formula, space group, system, method, remark, result
HZO, P-1, "Pb dopant on a Zr site (Pb_Zr), chemically ordered alloy", HSE06, this charge state isn't settled, "distance between Pb and its nearest neighbor O in the +2 charge state 2.07 Å; distance of the Pb atom from the lattice site, charge +2 0.22 Å; distance between Pb and its nearest neighbor O in the 0 charge state 2.10 Å; distance of the Pb atom from the lattice site, charge 0 0.04 Å; distance between Pb and its nearest neighbor O in the -2 charge state 2.25 Å; distance of the Pb atom from the lattice site, charge -2 0.11 Å"
Si, Fd-3m, "in tension along [100], other stresses relaxed", RPBE, -, true stress at 15% elongation 18.8 GPa; true stress at 17.5% elongation 21.3 GPa; true stress at 20% elongation 23.4 GPa; true stress at 22.5% elongation 24.8 GPa; true stress at 25% elongation 25.8 GPa; true stress at 27.5% elongation 25.9 GPa
gaseous SiCl2(CH2CH2CH3)(NHSiH2NHSiH2Cl), -, -, ωB97X-D3(BJ), -, electric dipole magnitude 1.77 D
dissociation of adsorbed CH3O into adsorbed HCHO and an adsorbed H atom on Si-terminated IrSi(011) (axes b < a < c), -, -, rev-vdW-DF2, -, "length of the breaking C-H bond in the transition state 1.55 Å; abs(ν_imag) at the TS, rigid slab 931 cm^-1; net atomic Bader charges summed over the adsorbate in the transition state -0.74 e; ZPE correction to the forward barrier -0.15 eV"
La on Al's site in a stack of amorphous Al2O3 between TaN(001) electrodes with 4.8 more O per nm², -, "2.6 Å from the electrode's outer plane at interface 1, at a site bonded to 4 O, 8.0×10¹³ per cm²", r²SCAN, one site in one model, "number of electrons the electrode gains from the defect, from Bader analysis 0.06; shortest bond length of the La atom, to O 2.23 Å; QTAIM atomic charge of La 2.12 e"
"SiI3OC(CH3)(CHC(CH3)(O)) on CoSi2(111), Si termination", -, -, detailed balance with unit sticking on optB88-vdW//rev-vdW-DF2, "the same calculation in rev-vdW-DF2 missed its lab check on binding energies; a lower, chelated state may have been missed", log10 k_des (s⁻¹) at 200 °C 5.0; log10 k_des (s⁻¹) at 300 °C 7.6; log10 k_des (s⁻¹) at 400 °C 9.5
ZnTe, F-43m, interstitial Mg, HSE06, -, distance between Mg and its nearest neighbor Zn in the +2 charge state 2.82 Å
amorphous SiO2 with 4.1×10¹⁴ OH/cm², -, "reaction O-H* + AlMe3 → O-AlMe2* + CH4 (AlMe3 = trimethylaluminium), supercell area of 1.45 nm²", ωB97M-V//r2SCAN+rVV10, r2SCAN+rVV10 missed its lab check on barriers; one patch of a glass that a learned potential made; the slab has a lower form, "ETS − EIS, with the adsorbed state as initial state (IS) 0.37 eV; ETS relative to the separated reactants -0.72 eV"